- orthorhombic yttrium zirconium oxide Y2ZrO5 (space group Pnma, #62), neutral O vacancy defect (VO): r2SCAN net moment change per monovacancy (ΔM_vac) 0.00 Bohr magnetons